Calculated properties

| compound | functional | remark | hopping barrier along the easiest diffusion direction [eV] | adatom–surface atom exchange barrier, Eex [eV] |
|---|---|---|---|---|
| single Mo adatom on the Cu_0.75Ta_0.25 top layer of Cu(111) | r2SCAN+rVV10 | not checked against measurements; the adatom is metastable, as it's lower once it enters or rearranges the surface; the adatom is partly embedded, or the surface buckles under it; functionals disagree on its spin; the added element's arrangement is assumed | 0.595 | 0.624 |
| single Ru adatom on a pseudomorphic Cu bilayer on Ru(0001) | RPBE | not checked against measurements; the adatom is metastable, as it's lower once it enters or rearranges the surface; the added element's arrangement is assumed | 0.085 | 0.353 |